{"compound": "Al2B4N5P", "space_group": "P3m1, #156", "method": "LDA", "average DOS within approximately ±0.4 eV of the Fermi level [states/eV per atom]": 0.197}
{"compound": "CdMn2Te3", "space_group": "P3m1, #156", "system": "uniaxial strain ε = +1% along [0001]", "method": "HSE06", "net magnetic moment μ [μB/atom]": 0.00}
{"compound": "hexagonal trirubidium antimonide", "space_group": "P63/mmc, #194", "method": "LDA", "atomic volume [Å3/atom]": 44.3}
{"compound": "Ta4WTiC6", "space_group": "C2/m, #12", "system": "biaxially strained by +1.2% in the (100) plane", "method": "PBE", "average DOS within approximately ±0.4 eV of the Fermi level [states/eV per atom]": 0.342, "E_strain [meV/atom]": 5.724, "average in-plane stress (tensile positive) [GPa]": 7.030}
{"compound": "ScGaN2", "space_group": "P4/mmm, #123", "system": "biaxially strained by +4.5% in the (001) plane", "method": "PBEsol", "atomic volume [Å3/atom]": 11.1}
{"compound": "Fe8Co7Ni", "space_group": "P4/mmm, #123", "system": "biaxially strained by +1% in the (001) plane", "method": "PBE", "net magnetic moment μ [μB/atom]": 2.19}
{"compound": "Hf4TiS2Se8", "space_group": "P3m1", "method": "optB86b-vdW", "remark": "doubtful: it includes the strain energy of another functional's geometry", "E_form [eV atom⁻¹]": -1.38}
{"compound": "SnSi3", "space_group": "Pmma, #51", "system": "uniaxial strain ε = +3% along [010]", "method": "SevenNet-0 (machine-learned potential)", "atomic volume [Å3/atom]": 23.6}
{"compound": "TiHf", "space_group": "R-3m", "method": "PBEsol", "E_form [eV atom⁻¹]": 0.12}
{"compound": "NdCoAl4", "space_group": "Pmma, #51", "method": "MACE-MPA-0 (machine-learned potential)", "E_form [eV atom⁻¹]": -0.52}
{"compound": "MgO (magnesium monoxide)", "space_group": "Fm-3m, #225", "expt.": "formation enthalpy = -601.5 kJ/mol (periclase, 298 K, assessed for consistency with phase equilibria)", "method": "LDA", "remark": "doubtful: it includes the strain energy of another functional's geometry", "E_form [eV atom⁻¹]": -3.06}
{"compound": "CdPTe3", "space_group": "C2/m", "system": "-2.25% uniaxial strain along [100]", "method": "PET-OMAD-S+D3(BJ) (machine-learned potential)", "E_strain [meV/atom]": 2.501, "uniaxial stress σ (positive in tension) [GPa]": -1.273}